DFT results

ZrBrCl [P4/nmm], (100) surface, 11.6 Å film by PW91 → density of states within about 0.2 eV of the Fermi energy 0.898 states/eV per atom
Na₃Cl₂I [P-3m1, No. 164] by PET-OMAD-S+D3(BJ) (machine-learned potential) → ΔHf -1.79 eV/atom
Cd2ZnS2Se [Imm2], (010) surface, 12.1 Å film by PBEsol → electron affinity χ 4.30 eV
Sc₂YN₃ [Immm, No. 71], (001) facet, 4.9 Å thick layer by PBE (remark: doubtful: it includes the strain energy of another functional's geometry) → surface energy per unit area 3.16 J/m²
ordered Cd₀.₅Zn₀.₅In₂O₄ [F-43m, No. 216], neutral Zn-on-In antisite, 28-atom simulation cell, with respect to the elemental phases by PBE → E_form 2.24 eV
MoSTe [P6₃mc, No. 186], atomically thin sheet, 2L by PBE+D3(BJ) → average nearest-neighbor distance 2.518 Å, geometric thickness (center to center of the outermost atoms) 9.840 Å, average interlayer distance d 6.447 Å
GaB₆As [C2, No. 5], neutral As interstitial, 32-atom simulation cell, with respect to the elemental phases by PBE → E_form 2.20 eV
SnHgTi₂ [Pmmm, No. 47], (110) facet, 4.8 Å thick layer by r²SCAN → computed E_gap 0.00 eV